First-principles data

## Ta$_5$N$_6$ (P6$_3$/mcm), point defect Ru$_{\mathrm{i}}$
DFT-r2SCAN results
net Bader charge of ruthenium: 0.83 e
Ru magnetic moment: 0 Bohr magnetons
V$_{rel}$: 6.6 Å^3
minimum Ru-N distance: 2.11 Å

## copper (Fm$\bar{3}$m), brittle cleavage along a (111) sheet of Ru solutes occupying Cu lattice sites, 6.03 Ru per nm² or 1 per 3 primitive cells of the plane, neutral cell, cut between atomic planes 2.06 Å apart, with Ru on the relaxed surface after cleaving
DFT-r2SCAN results
net Bader charge of ruthenium: -0.14 e
minimum Ru-Cu distance: 2.528 Å
signed perpendicular distance Δz of Ru above the outermost atom of the host: -0.10 Å
Ru magnetic moment: 1.20 Bohr magnetons